Calculated properties

[PBEsol] NbVO5 (niobium vanadium oxide) (space group Cm), (010) surface plane, 9.3 Å slab: E_surf = 0.64 J/m2
[PET-OMAD-S (machine-learned potential)] ordered GaP0.5Sb0.5 (space group R3m), (11-20) surface plane, 6.2 Å slab: E_surf = 0.58 J/m2